First-principles data

| formula | symmetry | case | functional | remark | result |
|---|---|---|---|---|---|
| amorphous SiO2 with 4.1 OH per nm² | - | band of the Si-O stretch of OH bonded to Si (mixed with the motion of the slab's own bonds; the lower in wavenumber of 2 such; 2 modes per cell) at the reacting site after the step O-H* + O-HfBr3* → (O)2HfBr2* + HBr (earlier: HfBr4 binds at O-H and loses Br as HBr), 1.5 nm² cell | GGA-PBEsol | not checked against measurements; one small patch, and a learned potential made the glass; the product may have lower forms | IR band intensity per simulation cell (electric field along the surface normal) 20 km/mol |
| monoclinic HfO2 | P2_1/c | fluorine-indium pair (F_{O}–In_{Hf}), charge +1, spin 1/2, on the O site with 3 Hf at a mean 2.08 Å, about C1 symmetry, nucleus: O with 2 Hf at 2.14 to 2.26 Å and 1 In at 2.20 Å, with the most spin | HSE | - | Fermi contact hyperfine coupling a_iso of ¹⁷O -47.2 MHz; ¹⁷O anisotropic HFCC A_aniso (A∥ = A_iso + 2A_aniso) -124 MHz; oxygen-17 quadrupole coupling constant (QCC) -14.1 MHz; η_EFG 0.17; integrated spin magnetization in the atom's Voronoi volume 0.837 electrons; net s-electron spin within the atom's projector augmented-wave sphere 0.012 electrons |